Within rev-vdW-DF2, the band of the O-H stretch of hydrogen-bonded OH bonded to Si (one mode per cell) at the reacting site before the step O-HfCl3* + tBuOH → O-HfCl2(OtBu)* + HCl (earlier: HfCl4 binds at O-H and loses Cl as HCl) on Q³ α-cristobalite SiO2(101) surface (4.9 SiOH nm⁻²) (computational cell 1.6 nm² in area) (remark: such values missed their lab check in r2SCAN+rVV10) is found to have a harmonic wavenumber of 3487 1/cm.